First-principles data

Q: What does r²SCAN on HSE06 geometries give for Li on Al's site next to Sc on Al's site in wurtzite AlN (P63mc) (charge 0, spin 1, about Cs symmetry, nucleus: Al with 4 N at 1.87 to 1.91 Å, 1.91 Å from the atom with the most spin, mean of 2 alike) (remark: the isotropic part lacks core polarization)?
A: The ²⁷Al Fermi contact coupling A_iso is -11.3 MHz and the axial part b of the aluminum-27 hyperfine interaction (A∥ = A_iso + 2b) is 0.72 MHz.

Task: estimate the DD-PBE0 on HSE06 geometries result for interstitial O paired with Hf on the Al site in α-Al2O3 (#167) (charge 0, spin 1/2, about C1 symmetry, nucleus: Al with 6 O at 1.84 to 2.00 Å, 1.84 Å from the atom with the most spin) (remark: this charge is never the stable one; the isotropic part lacks core polarization).
Answer: ²⁷Al Fermi contact coupling A_iso -17.1 MHz and axial part b of the aluminum-27 hyperfine interaction (A∥ = A_iso + 2b) 0.99 MHz